r2SCAN predicts that Tl3ThF7 (Cmcm, #63) has an average self-force constant of Tl of 41 N/m, an average self-force constant of Th of 315 N/m and an average self-force constant of F of 66 N/m. r²SCAN+U gives InGa2MoO6 (C2/c) an average self-force constant of In of 285 N/m, an average self-force constant of Ga of 352 N/m, an average self-force constant of Mo of 360 N/m and an average self-force constant of O of 235 N/m. r2SCAN predicts that SrCaCr2O8 (I-4m2, #119) has an average self-force constant of Sr of 145 N/m, an average self-force constant of Ca of 86 N/m, an average self-force constant of Cr of 1018 N/m and an average self-force constant of O of 267 N/m. r²SCAN+rVV10 predicts that Ba2SrCaTe4 (P2/m, #10) has an average self-force constant of Ba of 64 N/m, an average self-force constant of Sr of 65 N/m, an average self-force constant of Ca of 48 N/m and an average self-force constant of Te of 62 N/m. r²SCAN+U gives Ag2FeF5 (Immm) an average self-force constant of Ag of 58 N/m, an average self-force constant of Fe of 325 N/m and an average self-force constant of F of 101 N/m. r²SCAN+rVV10 gives CdCON2H4Cl2 (P-1, #2) an average self-force constant of Cd of 106 N/m, an average self-force constant of C of 952 N/m, an average self-force constant of O of 416 N/m, an average self-force constant of N of 876 N/m, an average self-force constant of H of 271 N/m and an average self-force constant of Cl of 64 N/m. r2SCAN predicts that Zr2NiRuBi2 (I-42d, #122) has an average self-force constant of Zr of 157 N/m, an average self-force constant of Ni of 117 N/m, an average self-force constant of Ru of 195 N/m and an average self-force constant of Bi of 170 N/m. r2SCAN gives ScFe6Ga6 (Immm, #71) an average self-force constant of Sc of 101 N/m, an average self-force constant of Fe of 183 N/m and an average self-force constant of Ga of 116 N/m. r2SCAN predicts that CuMnCrS4 (Imma, #74) has an average self-force constant of Cu of 86 N/m, an average self-force constant of Mn of 180 N/m, an average self-force constant of Cr of 196 N/m and an average self-force constant of S of 151 N/m. r²SCAN+U gives MgVF6 (P-1, #2) an average self-force constant of Mg of 176 N/m, an average self-force constant of V of 566 N/m and an average self-force constant of F of 139 N/m. r²SCAN+rVV10 gives CsCl-type barium telluride an average self-force constant of Ba of 42 N/m and an average self-force constant of Te of 51 N/m. r2SCAN predicts that Ca3SF3 (R-3, #148) has an average self-force constant of Ca of 104 N/m, an average self-force constant of S of 109 N/m and an average self-force constant of F of 73 N/m. r2SCAN predicts that BiGaO3 (Pmc21, #26) has an average self-force constant of Bi of 197 N/m, an average self-force constant of Ga of 290 N/m and an average self-force constant of O of 189 N/m. r2SCAN predicts that K2Sb(CO3)(PO4) (P21/m, #11) has an average self-force constant of K of 47 N/m, an average self-force constant of Sb of 260 N/m, an average self-force constant of C of 897 N/m, an average self-force constant of P of 970 N/m and an average self-force constant of O of 346 N/m. r²SCAN+U gives K2NiO2 (I4/mmm) an average self-force constant of K of 43 N/m, an average self-force constant of Ni of 331 N/m and an average self-force constant of O of 183 N/m. r²SCAN+rVV10 predicts that Th3P4-type Nd3Te4 has an average self-force constant of Nd of 64 N/m and an average self-force constant of Te of 83 N/m. r2SCAN gives ScFe6Sn6 (P6/mmm, #191) an average self-force constant of Sc of 82 N/m, an average self-force constant of Fe of 121 N/m and an average self-force constant of Sn of 136 N/m. r2SCAN predicts that ZnBeSe2 (Pna21) has an average self-force constant of Zn of 105 N/m, an average self-force constant of Be of 115 N/m and an average self-force constant of Se of 154 N/m. r2SCAN gives SrY2O4 (strontium yttrium oxide) (Cmcm, #63) an average self-force constant of Sr of 126 N/m, an average self-force constant of Y of 240 N/m and an average self-force constant of O of 140 N/m. r²SCAN+rVV10 predicts that monoclinic potassium hexabromotellurate has an average self-force constant of K of 22 N/m, an average self-force constant of Te of 180 N/m and an average self-force constant of Br of 49 N/m. r2SCAN predicts that chalcopyrite magnesium germanium arsenide has an average self-force constant of Mg of 94 N/m, an average self-force constant of Ge of 182 N/m and an average self-force constant of As of 151 N/m. r2SCAN gives Li3Y(BO3)2 (P21/c, #14) an average self-force constant of Li of 85 N/m, an average self-force constant of Y of 249 N/m, an average self-force constant of B of 633 N/m and an average self-force constant of O of 320 N/m. r²SCAN+U predicts that NaNi(SO4)F·2H2O (P21/m) has an average self-force constant of Na of 46 N/m, an average self-force constant of Ni of 234 N/m, an average self-force constant of H of 270 N/m, an average self-force constant of S of 1223 N/m, an average self-force constant of O of 435 N/m and an average self-force constant of F of 122 N/m. r2SCAN predicts that LaZnAsO (R-3m, #166) has an average self-force constant of La of 162 N/m, an average self-force constant of Zn of 85 N/m, an average self-force constant of As of 135 N/m and an average self-force constant of O of 108 N/m.